- Zr2CuRh [Cmmm], 1 + 1 superlattice: PBEsol calculated electronic band gap 0.00 eV
- WSTe, 2D sheet, parallel-stacked bilayer, S on top of Te: PBEsol (remark: doubtful: the gap is so narrow that the bands may be crossed or inverted) calculated electronic band gap 0.03 eV
- NbSeS [C2/m]: PBEsol+DMFT maximum dynamically screened moment of a d shell in the paramagnetic state 0.160 μB, largest instantaneous d-shell magnetic moment 1.694 μB, quasiparticle mass renormalisation 1.118
- TaCo2Al [Fm-3m]: LDA (remark: doubtful) Hill shear modulus 54.52 GPa, Young's modulus (Voigt–Reuss–Hill average) 151.6 GPa, elastic stiffness coefficient c11 254.7 GPa, elastic stiffness coefficient c12 217.6 GPa, elastic stiffness coefficient c44 107.8 GPa, polycrystalline Poisson's ratio ν (Hill average) 0.390